{"compound": "trigonal IrNiCu", "space_group": "P3m1", "method": "DFT-PBEsol", "second-order elastic constant C12 [GPa]": 182.8, "second-order elastic constant C13 [GPa]": 142.7, "second-order elastic constant C33 [GPa]": 393.4, "second-order elastic constant C44 [GPa]": 92.81, "largest on-site spin moment [μ_B]": 0.453, "Poisson's ratio from the Hill-averaged bulk and shear moduli": 0.302}
{"compound": "HfCo2Cu", "space_group": "P4/mmm", "method": "optPBE-vdW", "second-order elastic constant C12 [GPa]": 122.2, "second-order elastic constant C13 [GPa]": 140.0, "second-order elastic constant C33 [GPa]": 240.9, "second-order elastic constant C44 [GPa]": 107.3, "largest on-site spin moment [μ_B]": 0.421, "Poisson's ratio from the Hill-averaged bulk and shear moduli": 0.295}
{"compound": "EuNi3", "space_group": "R-3m", "method": "DFT-r2SCAN", "second-order elastic constant C12 [GPa]": 57.71, "second-order elastic constant C13 [GPa]": 29.28, "second-order elastic constant C33 [GPa]": 129.4, "second-order elastic constant C44 [GPa]": 14.80, "largest on-site spin moment [μ_B]": 6.745, "Poisson's ratio from the Hill-averaged bulk and shear moduli": 0.302}
{"compound": "tetragonal ZrNbMn₂", "space_group": "P4/mmm", "method": "DFT-PBEsol", "second-order elastic constant C12 [GPa]": 108.2, "second-order elastic constant C13 [GPa]": 111.5, "second-order elastic constant C33 [GPa]": 361.6, "second-order elastic constant C44 [GPa]": 51.53, "largest on-site spin moment [μ_B]": 0.288, "Poisson's ratio from the Hill-averaged bulk and shear moduli": 0.332}
{"compound": "tetragonal MnFeGa", "space_group": "I4mm", "method": "DFT-PBEsol", "second-order elastic constant C12 [GPa]": 169.3, "second-order elastic constant C13 [GPa]": 152.0, "second-order elastic constant C33 [GPa]": 244.0, "second-order elastic constant C44 [GPa]": 110.3, "largest on-site spin moment [μ_B]": 2.294, "Poisson's ratio from the Hill-averaged bulk and shear moduli": 0.343}
{"compound": "Hg2CuTi-type Ti₂CoSi", "method": "DFT (LDA)", "second-order elastic constant C12 [GPa]": 144.7, "second-order elastic constant C44 [GPa]": 50.02, "largest on-site spin moment [μ_B]": 1.298, "Poisson's ratio from the Hill-averaged bulk and shear moduli": 0.371, "longitudinal acoustic velocity (polycrystalline average) [km/s]": 6.412, "polycrystalline transverse sound velocity [km/s]": 2.900}
{"compound": "tetragonal VAu", "space_group": "P4/nmm", "method": "DFT-PBEsol", "second-order elastic constant C12 [GPa]": 192.9, "second-order elastic constant C13 [GPa]": 170.5, "second-order elastic constant C33 [GPa]": 233.4, "second-order elastic constant C44 [GPa]": 63.85, "largest on-site spin moment [μ_B]": 0.364, "Poisson's ratio from the Hill-averaged bulk and shear moduli": 0.395}
{"compound": "tetragonal Pt₂NiIn", "space_group": "P4/mmm", "method": "DFT-PBEsol", "second-order elastic constant C12 [GPa]": 178.8, "second-order elastic constant C13 [GPa]": 174.0, "second-order elastic constant C33 [GPa]": 276.5, "second-order elastic constant C44 [GPa]": 95.58, "largest on-site spin moment [μ_B]": 0.441, "Poisson's ratio from the Hill-averaged bulk and shear moduli": 0.335}
{"compound": "rhombohedral AuMnS₂", "space_group": "R-3m", "method": "DFT-PBEsol", "second-order elastic constant C12 [GPa]": 50.54, "second-order elastic constant C13 [GPa]": 91.39, "second-order elastic constant C33 [GPa]": 362.1, "second-order elastic constant C44 [GPa]": 28.24, "largest on-site spin moment [μ_B]": 1.932, "Poisson's ratio from the Hill-averaged bulk and shear moduli": 0.326}
{"compound": "L12 FeCu₃", "method": "rVV10", "remark": "not the ground state", "second-order elastic constant C12 [GPa]": 129.6, "second-order elastic constant C44 [GPa]": 30.75, "largest on-site spin moment [μ_B]": 2.609, "Poisson's ratio from the Hill-averaged bulk and shear moduli": 0.421}
{"compound": "cubic Mn₂FeSn", "space_group": "F-43m", "method": "DFT-PBEsol", "remark": "doubtful", "second-order elastic constant C12 [GPa]": 126.2, "second-order elastic constant C44 [GPa]": 127.4, "largest on-site spin moment [μ_B]": 2.835, "Poisson's ratio from the Hill-averaged bulk and shear moduli": 0.273, "longitudinal acoustic velocity (polycrystalline average) [km/s]": 5.407, "polycrystalline transverse sound velocity [km/s]": 3.020}
{"compound": "tetragonal FePd₂Cu", "space_group": "P4/mmm", "method": "DFT-PBEsol", "second-order elastic constant C12 [GPa]": 112.4, "second-order elastic constant C13 [GPa]": 169.1, "second-order elastic constant C33 [GPa]": 230.0, "second-order elastic constant C44 [GPa]": 109.1, "largest on-site spin moment [μ_B]": 3.007, "Poisson's ratio from the Hill-averaged bulk and shear moduli": 0.338}
{"compound": "rhombohedral ordered Mg₀.₅Zn₀.₅Se", "space_group": "R-3m", "method": "WC", "second-order elastic constant C12 [GPa]": 48.38, "second-order elastic constant C13 [GPa]": 38.68, "second-order elastic constant C33 [GPa]": 129.3}
{"compound": "tetragonal FeRh₂In", "space_group": "P4/mmm", "method": "DFT-PBEsol", "second-order elastic constant C12 [GPa]": 207.1, "second-order elastic constant C13 [GPa]": 166.5, "second-order elastic constant C33 [GPa]": 249.7, "second-order elastic constant C44 [GPa]": 99.46, "largest on-site spin moment [μ_B]": 3.233, "Poisson's ratio from the Hill-averaged bulk and shear moduli": 0.396}
{"compound": "trigonal RbLiCdF₆", "space_group": "P312", "method": "WC", "second-order elastic constant C12 [GPa]": 23.82}
{"compound": "tetragonal FeNiSi₂", "space_group": "P4/mmm", "method": "DFT-PBEsol", "second-order elastic constant C12 [GPa]": 169.9, "second-order elastic constant C13 [GPa]": 182.3, "second-order elastic constant C33 [GPa]": 242.4, "second-order elastic constant C44 [GPa]": 73.24, "largest on-site spin moment [μ_B]": 0.637, "Poisson's ratio from the Hill-averaged bulk and shear moduli": 0.399}